Calculated properties

Task: estimate the DD-PBE0 on HSE06 geometries result for the H_{i}-Ti_{Hf} associate in HfO2 [No. 29] (charge 0, spin 1/2, about C1 symmetry, nucleus: Hf with 7 O at 2.05 to 2.30 Å, 3.37 Å from the atom with the most spin) (remark: hardly checked against measurements for such a metal; the electron may be partly the host's own; the isotropic part lacks core polarization).
Answer: isotropic ¹⁷⁷Hf hyperfine coupling a 4.93 MHz and axial ¹⁷⁷Hf hyperfine coupling b (A∥ = a + 2b) 0.21 MHz